| compound | symmetry | case | functional | result |
|---|---|---|---|---|
| V3SnSe8 | P-3m1 | - | BEEF-vdW | density of states within about 0.4 eV of the Fermi level 0.741 states/eV per atom; spin polarisation near the Fermi level 76.78 %; largest spin moment on one atom 1.289 μB |
| Ag6Au8Pt | R-3, rhombohedral | neutral platinum antisite on the gold site (PtAu) (next to 5 Ag, 7 Au and 1 Pt), 30-atom cell | DFT (PBEsol) | density of states within about 0.4 eV of the Fermi level 0.299 states/eV per atom |
| Ge6SiC | R3m | - | DFT (PBEsol) | density of states within about 0.4 eV of the Fermi level 0.107 states/eV per atom |
| Co4IrPt | C2, monoclinic | - | BEEF-vdW | density of states within about 0.4 eV of the Fermi level 1.225 states/eV per atom; spin polarisation near the Fermi level -40.83 %; largest spin moment on one atom 1.789 μB |